Computed values

| crystal | space group | case | method | remark | result |
|---|---|---|---|---|---|
| rhombohedral LaAlO3 | R-3c | vacancy of O next to a vacancy of O, in its lowest form at each charge | DD-r²SCAN | rough, as the host's stress is far from linear; not checked against measurements | relaxation volume in charge state 0 -2.1 Å^3; slope of the defect formation energy versus biaxial strain in the (001) plane (tensile positive) for charge state 0 54 meV/%; lowest slope of formation energy vs. tensile strain among defect orientations, uniaxial stress along [100], charge 0 -10 meV/%; rate of change of the formation energy with uniaxial-stress tensile strain along [100], q = 0, highest value over orientations 55 meV/% |
| c-Si | - | substitutional Pt impurity (PtSi), lowest-energy configuration for each charge state | DD-r²SCAN | - | defect relaxation volume in charge state +1 at EF = E_VBM -1.3 Å^3; relaxation volume (charge state +1, electron reservoir at the CBM) -4.0 Å^3; minimum dE_f/dε over defect orientations for biaxial tensile strain in the (001) plane, q = +1, EF at the VBM -32 meV/%; max. slope of formation energy vs. (001) biaxial tensile strain across orientational variants of the defect, q = +1, EF = VBM 31 meV/%; minimum ∂E_form/∂ε over orientations, uniaxial tension along [110] with lateral relaxation, charge state +1, Fermi level at Ev -61 meV/%; maximum strain derivative of the defect formation energy over orientations, uniaxial tension along [110], charge state +1, Fermi level at the VBM 31 meV/% |
| wurtzite GaN | P63mc, hexagonal | N-site Ge (GeN), lowest-energy configuration for each charge state | r2SCAN | not checked against measurements | relaxation volume in charge state 0 18.2 Å^3; slope of the defect formation energy versus biaxial strain in the (001) plane (tensile positive) for charge state 0 -290 meV/%; lowest slope of formation energy vs. tensile strain among defect orientations, uniaxial stress along [100], charge 0 -142 meV/%; rate of change of the formation energy with uniaxial-stress tensile strain along [100], q = 0, highest value over orientations -76 meV/% |
| 4H-CSi | - | C-site B paired with an interstitial F atom (B_C–F_i), lowest-energy configuration for each charge state | HSE06 | not checked against measurements | relaxation volume in charge state 0 14.3 Å^3; slope of the defect formation energy versus biaxial strain in the (001) plane (tensile positive) for charge state 0 -199 meV/%; lowest slope of formation energy vs. tensile strain among defect orientations, uniaxial stress along [100], charge 0 -86 meV/%; rate of change of the formation energy with uniaxial-stress tensile strain along [100], q = 0, highest value over orientations -75 meV/% |
| baddeleyite (O2Zr) | - | Zr-site Ni (NiZr), lowest-energy configuration for each charge state | DD-r²SCAN | not checked against measurements | defect relaxation volume in charge state -1 at EF = E_VBM -1.2 Å^3; relaxation volume (charge state -1, electron reservoir at the CBM) -1.5 Å^3 |
| polar orthorhombic HfO2 | Pca21, orthorhombic | Hf-site Ti paired with a missing O atom (TiHf–VO), lowest-energy configuration for each charge state | DD-r²SCAN | not checked against measurements | defect relaxation volume in charge state -1 at EF = E_VBM -2.4 Å^3; relaxation volume (charge state -1, electron reservoir at the CBM) -4.2 Å^3 |
| tantalum silicide (TaSi2) | P6222, hexagonal | native Ta interstitial (Ta_i), Ta–Si dumbbell centred on a Si lattice site, axis close to ⟨1-22⟩ | r2SCAN | - | relaxation volume V_rel calculated with a supercell of 162 lattice sites 23.8 Å^3; Bader charge of the Ta interstitial 0.44 e |
| zinc-blende AsGa | F-43m, cubic | Ga-site Cu paired with a missing As atom (CuGa–VAs), lowest-energy configuration for each charge state | HSE06 | - | defect relaxation volume in charge state -1 at EF = E_VBM -14.2 Å^3; relaxation volume (charge state -1, electron reservoir at the CBM) -32.9 Å^3; minimum dE_f/dε over defect orientations for biaxial tensile strain in the (001) plane, q = -1, EF at the VBM 43 meV/%; max. slope of formation energy vs. (001) biaxial tensile strain across orientational variants of the defect, q = -1, EF = VBM 134 meV/%; minimum ∂E_form/∂ε over orientations, uniaxial tension along [110] with lateral relaxation, charge state -1, Fermi level at Ev 9 meV/%; maximum strain derivative of the defect formation energy over orientations, uniaxial tension along [110], charge state -1, Fermi level at the VBM 110 meV/% |
| anatase TiO2 | I41/amd | interstitial B, in the lowest form on its migration path | HSE06 | not checked against measurements | defect relaxation volume in charge state +3 at EF = E_VBM 8.9 Å^3; relaxation volume (charge state +3, electron reservoir at the CBM) 8.3 Å^3 |
| β-Ga2O3 | - | Ga-site Re (ReGa), lowest-energy configuration for each charge state | r2SCAN | not checked against measurements | defect relaxation volume in charge state +2 at EF = E_VBM 4.3 Å^3; relaxation volume (charge state +2, electron reservoir at the CBM) 18.7 Å^3 |
| Co-Al compound CoAl | Pm-3m, cubic | interstitial C atom (C_i), ground-state configuration, C adjacent to 2 Co and 4 Al | r2SCAN | run without spin, though r2SCAN would give the crystal moments; rough, from a coarse k-mesh | Ω_rel 11.3 Å^3 |
| rock-salt NTi | Fm-3m, cubic | Ti-site Al (AlTi) | r2SCAN | not checked against measurements | Ω_rel -1.9 Å^3; rate of change of formation energy with (001) in-plane biaxial tensile strain 56 meV/%; ∂E_form/∂ε for [100] uniaxial loading with free lateral relaxation, tensile strain positive 23 meV/% |
| Ru | Fm-3m, cubic | Hf substituting for Ru at an intrinsic stacking fault (ISF) on (111) | r²SCAN (VASP) | - | ΔV_rel at a site remote from the fault plane 7.0 Å^3 |
| nickel silicide (NiSi) | Pnma, orthorhombic | Si-site Mn (MnSi) | r2SCAN | - | relaxation volume V_rel calculated with a supercell of 192 lattice sites 2.7 Å^3; nearest defect atom–Ni distance 2.41 Å; Δr(Mn), displacement of the defect atom from the site centre 0.19 Å; net atomic charge of the Mn defect atom from Bader analysis 0.80 e; local magnetic moment of the Mn defect atom, positive when parallel to the cell's total moment 3.91 Bohr magnetons |
| zinc-blende Si0.5Ge0.5 | - | Si-site Hg (HgSi), chemically ordered alloy, most stable configuration at every charge state | HSE06 | not checked against measurements | defect relaxation volume in charge state -2 at EF = E_VBM 11.6 Å^3; relaxation volume (charge state -2, electron reservoir at the CBM) 17.2 Å^3; slope of defect formation energy vs. (001) biaxial tensile strain, charge state -2, Fermi level at VBM -80 meV/%; first derivative of the defect formation energy with respect to tensile strain, [110] uniaxial stress, q = -2, Fermi level pinned at the top of the valence band -38 meV/% |
| 2H-AlN | - | Al-site Zr paired with a missing Al atom (ZrAl–VAl), lowest-energy configuration for each charge state | HSE06 | not checked against measurements | defect relaxation volume in charge state -1 at EF = E_VBM 10.2 Å^3; relaxation volume (charge state -1, electron reservoir at the CBM) 3.2 Å^3; slope of defect formation energy vs. (001) biaxial tensile strain, charge state -1, Fermi level at VBM -491 meV/%; minimum ∂E_form/∂ε over orientations, uniaxial tension along [100] with lateral relaxation, charge state -1, Fermi level at Ev -182 meV/%; maximum strain derivative of the defect formation energy over orientations, uniaxial tension along [100], charge state -1, Fermi level at the VBM -165 meV/% |
| Nb | Im-3m, cubic | interstitial H atom (H_i), most stable configuration on the diffusion path | r2SCAN | the same calculation in PBEsol missed its lab check | Ω_rel 3.2 Å^3 |
| zinc-blende InP | - | P antisite on the In site (PIn), lowest-energy configuration for each charge state | r2SCAN | - | defect relaxation volume in charge state +1 at EF = E_VBM -9.7 Å^3; relaxation volume (charge state +1, electron reservoir at the CBM) 4.0 Å^3; slope of defect formation energy vs. (001) biaxial tensile strain, charge state +1, Fermi level at VBM 38 meV/%; minimum ∂E_form/∂ε over orientations, uniaxial tension along [110] with lateral relaxation, charge state +1, Fermi level at Ev -3 meV/%; maximum strain derivative of the defect formation energy over orientations, uniaxial tension along [110], charge state +1, Fermi level at the VBM 41 meV/% |
| magnesium oxide (MgO) | Fm-3m, cubic | Mg-site B paired with Mg-site B (BMg–BMg), lowest-energy configuration for each charge state | DD-r²SCAN | not checked against measurements | defect relaxation volume in charge state -1 at EF = E_VBM 10.6 Å^3; relaxation volume (charge state -1, electron reservoir at the CBM) 0.3 Å^3 |
| sinoite (N2OSi2) | - | interstitial H atom (H_i), lowest-energy configuration for each charge state | HSE06 | not checked against measurements | defect relaxation volume in charge state +1 at EF = E_VBM -3.3 Å^3; relaxation volume (charge state +1, electron reservoir at the CBM) 6.0 Å^3; slope of defect formation energy vs. (001) biaxial tensile strain, charge state +1, Fermi level at VBM 58 meV/%; first derivative of the defect formation energy with respect to tensile strain, [100] uniaxial stress, q = +1, Fermi level pinned at the top of the valence band 30 meV/% |
| rutile O2Sn | P42/mnm, tetragonal | Sn-site In (InSn), lowest-energy configuration for each charge state | DD-r²SCAN | not checked against measurements | relaxation volume in charge state 0 5.6 Å^3 |
| zinc-blende GaP | F-43m, cubic | native P interstitial (P_i), lowest-energy configuration for each charge state | HSE06 | not checked against measurements | defect relaxation volume in charge state -1 at EF = E_VBM 22.0 Å^3; relaxation volume (charge state -1, electron reservoir at the CBM) 25.2 Å^3; minimum dE_f/dε over defect orientations for biaxial tensile strain in the (001) plane, q = -1, EF at the VBM -219 meV/%; max. slope of formation energy vs. (001) biaxial tensile strain across orientational variants of the defect, q = -1, EF = VBM -35 meV/%; minimum ∂E_form/∂ε over orientations, uniaxial tension along [110] with lateral relaxation, charge state -1, Fermi level at Ev -107 meV/%; maximum strain derivative of the defect formation energy over orientations, uniaxial tension along [110], charge state -1, Fermi level at the VBM -17 meV/% |
| corundum (Al2O3) | - | Al-site Co (CoAl), lowest-energy configuration for each charge state | DD-r²SCAN | not checked against measurements | defect relaxation volume in charge state -1 at EF = E_VBM 5.8 Å^3; relaxation volume (charge state -1, electron reservoir at the CBM) -2.2 Å^3 |
| Al3Sc | Pm-3m | Co on Al's site | r2SCAN | it's magnetic in only some functionals | relaxation volume V_rel calculated with a supercell of 216 lattice sites -5.6 Å^3; nearest defect atom–Al distance 2.79 Å; net atomic charge of the Co defect atom from Bader analysis -1.00 e; local magnetic moment of the Co defect atom, positive when parallel to the cell's total moment 1.52 Bohr magnetons |